Simulation summary

crystal	symmetry	system	functional	remark	total Fermi surface area, summed over both spins [Å⁻²]	average Fermi velocity [×10⁵ m/s]	electronic density of states at the Fermi energy, N(EF) [states/(eV atom)]
cubic InPd	Pm-3m	-	LAK	not checked against measurements	33.5	12.2	0.295
L10 GaTi	P4/mmm	-	TASK	not checked against measurements	31.0	5.57	0.557
orthorhombic nickel monosilicide (NiSi)	Pmmn	with b the longer of the a and b axes	DFT-r2SCAN	not checked against measurements	22.6	7.14	0.252
tetragonal BiLi	P4/mmm	-	r2SCAN + spin-orbit coupling	not checked against measurements	24.1	12.5	0.315
orthorhombic gallium (Ga)	Cmcm	-	r2SCAN + spin-orbit coupling	not checked against measurements; the lattice has imaginary phonons at 295 K in one or more functionals	42.7	16.6	0.310
orthorhombic ReAl6	Cmcm	-	LAK	not checked against measurements	10.6	6.22	0.190
AlB2-type ScB2	P6/mmm	-	DFT-PBEsol	not checked against measurements	31.5	6.36	0.319
orthorhombic Ni3Sb	-	with b the longer of the a and b axes	DFT-r2SCAN	not checked against measurements	35.5	4.49	0.711
CrB-type niobium monoboride	-	-	LAK	not checked against measurements	21.2	7.07	0.225
CrB-type AlHf	Cmcm	-	RPBE	not checked against measurements	23.9	5.50	0.569
cubic In2IrLi	Fm-3m	-	RPBE	not checked against measurements	30.2	9.06	0.390
hexagonal Au2Nb	P6/mmm	-	TASK	not checked against measurements; the lattice has imaginary phonons at 295 K in one or more functionals	17.1	8.21	0.254
hexagonal RuHfP	-	-	DFT-r2SCAN	not checked against measurements; the lattice has imaginary phonons at 295 K in one or more functionals	19.2	2.99	0.749
cubic In2RuLi	Fm-3m	-	DFT-HSE06	not checked against measurements	31.4	8.61	0.431
LuPd2Si2	I4/mmm	-	DFT-PBEsol	not checked against measurements	28.4	6.61	0.453
cubic Al2Pd	Fm-3m	-	LAK	not checked against measurements	39.0	11.8	0.364